Computed values

DFT (PBEsol) predicts that a 2D sheet of NbS2 has a min. optical phonon freq. at Γ (imag. as negative) of 215.6 cm^-1. GFN1-xTB (tight binding) gives orthorhombic Co3RuSi8 [No. 47] a min. optical phonon freq. at Γ (imag. as negative) of 77.06 cm^-1. DFT (r2SCAN) gives chalcopyrite AgInS2 a min. optical phonon freq. at Γ (imag. as negative) of 31.71 cm^-1. DFT (PBE) gives tetragonal ordered Hf0.5Zr0.5O2 [No. 115] (+3% isotropic strain within the (001) plane) a min. optical phonon freq. at Γ (imag. as negative) of -78.13 cm^-1 and a mean clamped-ion dielectric constant of 5.324. PET-OMat-S (machine-learned potential) gives orthorhombic ZrNbMo2Si4 [No. 47] a min. optical phonon freq. at Γ (imag. as negative) of -127.3 cm^-1. SevenNet-0 (machine-learned potential) gives Sr2HfZrO6 [I4/m] a min. optical phonon freq. at Γ (imag. as negative) of -82.90 cm^-1. r²SCAN+rVV10 predicts that trigonal InGa3TeSe3 [No. 156] (+1.5% biaxial strain in (0001), no Poisson relaxation) has a min. optical phonon freq. at Γ (imag. as negative) of 16.70 cm^-1. DFT (r2SCAN) gives monoclinic Ga2Al2As3Sb [No. 6] (at the lattice parameters of Ga2Al2P3Sb) a min. optical phonon freq. at Γ (imag. as negative) of 54.31 cm^-1. SevenNet-l3i5+D3(BJ) (machine-learned potential) predicts that monoclinic InAlO3 [No. 8] has a min. optical phonon freq. at Γ (imag. as negative) of 91.33 cm^-1. DFT (PBE) gives HgMgS2 [P3m1] a min. optical phonon freq. at Γ (imag. as negative) of 48.01 cm^-1. DFT (PBEsol) predicts that orthorhombic Pt2AgZn [No. 47] (-1% isotropic strain within the (100) plane) has a min. optical phonon freq. at Γ (imag. as negative) of 79.42 cm^-1. SevenNet-l3i5+D3(BJ) (machine-learned potential) gives orthorhombic HfSn2SiO8 [No. 35] a min. optical phonon freq. at Γ (imag. as negative) of 101.1 cm^-1. SevenNet-l3i5 (machine-learned potential) gives Sc2ZnSi [P4/mmm] a min. optical phonon freq. at Γ (imag. as negative) of 103.2 cm^-1. PET-OMat-S (machine-learned potential) predicts that orthorhombic HfTaGa4 [No. 47] has a min. optical phonon freq. at Γ (imag. as negative) of 26.39 cm^-1. GFN1-xTB (tight binding) gives zinc blende InAs [No. 216] (-3% biaxial strain in (001), no Poisson relaxation) a min. optical phonon freq. at Γ (imag. as negative) of 254.4 cm^-1. DFT (PBEsol) gives monoclinic Be3MgO4 [No. 6] a min. optical phonon freq. at Γ (imag. as negative) of 220.6 cm^-1, a mean clamped-ion dielectric constant of 3.117 and a direction-averaged n(0) of 1.765. DFT (r2SCAN) gives hexagonal TaGeC2 [No. 186] a min. optical phonon freq. at Γ (imag. as negative) of 52.92 cm^-1. MACE-MPA-0 (machine-learned potential) gives rhombohedral NiCu2Al [No. 160] a min. optical phonon freq. at Γ (imag. as negative) of 91.01 cm^-1. MACE-MPA-0 (machine-learned potential) predicts that tetragonal IrPt [No. 123] has a min. optical phonon freq. at Γ (imag. as negative) of 129.8 cm^-1. SevenNet-l3i5 (machine-learned potential) predicts that monoclinic FeCoNi2 [No. 12] has a min. optical phonon freq. at Γ (imag. as negative) of 127.5 cm^-1. PET-OMAD-S (machine-learned potential) predicts that tetragonal ZrSi4Ge5 [No. 119] has a min. optical phonon freq. at Γ (imag. as negative) of 38.45 cm^-1. GFN1-xTB (tight binding) predicts that InAlPAs [P3m1] (+1.5% uniaxial strain along [11-20]) has a min. optical phonon freq. at Γ (imag. as negative) of 22.67 cm^-1. PET-OMat-S (machine-learned potential) gives orthorhombic SnGe3SSe3 [No. 25] a min. optical phonon freq. at Γ (imag. as negative) of -131.5 cm^-1. DFT (PBEsol) predicts that willemite-II Si3N4 (under 2 GPa) has a min. optical phonon freq. at Γ (imag. as negative) of 272.1 cm^-1 and a mean clamped-ion dielectric constant of 4.722. Measurements on Si3N4 (phase not stated) at ambient pressure find an electronic permittivity of 4.